Simulation summary

Compound & Space group & System & Method & Result & experiment \\
\hline
Ba$_3$Ga$_2$O$_6$ & #68 & - & r²SCAN & calculated band gap 2.7 eV & - \\
Ru$_2$B$_3$ & #194 & - & DFT-LDA & shear modulus 197 GPa; Young's modulus 495 GPa & - \\
Mg4Ir2B3 & C2/m & - & r²SCAN & net magnetic moment 0.0 μB per atom & - \\
Sc$_3$MgN & #221 & (310) surface & r²SCAN & surface energy 1.6 J/m² & - \\
HgIn4As4Se & R3m & - & r2SCAN+rVV10 & bulk modulus 58 GPa & - \\
tetragonal double perovskite Ba$_2$YTaO$_6$ & - & v$_\text{O}^{0}$ & r²SCAN & change of the net moment by a vacancy 0.00 μB & - \\
Sc$_3$GaN & #221 & v$_\text{N}^{0}$ & r²SCAN & change of the net moment by a vacancy 0.00 μB & - \\
Ag$_2$Au$_2$In & #15 & (11$\bar{3}$) surface & r²SCAN & work function 4.5 eV & - \\
Sr2MnHfO6 & I4/m & - & r²SCAN & largest atomic moment 2.47 μB; magnetisation 0.00 T; lead of parallel spins over the best other order -18 meV per magnetic atom & - \\
CdAl4P4Se & R3m & (11-20) surface & r2SCAN+rVV10 & semilocal electron affinity 3.95 eV; semilocal ionisation energy 5.76 eV & - \\
rocksalt ZnO & - & - & the study of doping limits (r2SCAN, against HSE06's band edges) & p-type doping limit above the valence-band top 0.72 eV; n-type doping limit below the conduction-band bottom -0.46 eV & - \\
rocksalt CdSe & - & - & r²SCAN & density 6.92 g/cm³; cohesive energy 2.46 eV/atom; states at Fermi level 0.038 per eV per atom & CdSe (P63mc): density 5.66 g/cm³, cohesive energy 2.51 eV per atom (heats of formation) \\
Li2ZnSnTe4 & I-42m & - & r²SCAN & density 4.71 g/cm³; energy above competing phases 13 meV/atom; cohesive energy 2.78 eV/atom & - \\
Ba3SnN & P4/mmm & - & r²SCAN & shear modulus 21 GPa; Young's modulus 53 GPa & - \\
Mn$_5$Co$_6$Ge & #71 & - & r²SCAN & density 8.46 g/cm³; energy above competing phases 45 meV/atom; cohesive energy 4.19 eV/atom; states at Fermi level 0.52 per eV per atom & - \\
CaCu5-type YFe$_5$ & - & - & r²SCAN & density 6.82 g/cm³; energy above competing phases 21 meV/atom; cohesive energy 4.57 eV/atom; states at Fermi level 0.81 per eV per atom & - \\